At the DFT-PBEsol level, beta-MnO2 (P42/mnm) (+2.4% biaxial strain in the (001) plane, other dimensions held) (remark: doubtful) shows an energy relative to the unstrained cell of 17.00 meV/atom.
At the DFT (LDA) level, AgF6GeRb (P3m1) (+1.6% [0001] uniaxial strain) (remark: doubtful: it relaxed to a cell whose proportions differ from the given one's by over 8%) shows an energy relative to the unstrained cell of 0.295 meV/atom and a uniaxial stress, positive in tension of 0.401 GPa.